DFT results

Formula & Space group & Method & Result \\
\hline
CsRb2Ag3Sb2 & R-3m & r²SCAN+rVV10 & V/N 33.6 A^3/atom \\
TiHCl & Pmmn, #59 & rev-vdW-DF2 & net magnetization 0.00 μB/atom \\